Simulation summary

crystal & space group & case & method & result \\
\hline
Ga$_2$AgAsSe$_2$ & I$\bar{4}$m2 & - & DFT (PBEsol) & elastic stiffness c44 29.82 GPa; Poisson's ratio from the Hill-averaged bulk and shear moduli 0.327; longitudinal wave velocity of the polycrystalline aggregate 4.130 km s⁻¹; polycrystalline transverse sound velocity 2.093 km s⁻¹; Debye temperature from elastic constants 242.7 K \\
InAlSb2 & R3m & -0.8% uniaxial strain along [11-20] & HSE06 hybrid DFT & average transverse strain 0.199 % \\
YCsS$_2$O$_8$ & P$\bar{3}$m1 & on the lattice of CsScS2O8 & DFT (PBEsol) & frequency of the lowest Γ-point optical mode (negative values denote imaginary frequencies) -106.4 cm⁻¹; mean clamped-ion dielectric constant 2.548; isotropically averaged refractive index n(λ → ∞) 1.596; double refraction (n$_e$ − n$_o$) -0.001 \\
Al$_4$Ni$_2$ScLa & Amm2 & - & r2SCAN meta-GGA & DOS near E$_F$ (about ±0.2 eV) 0.588 states/eV per atom \\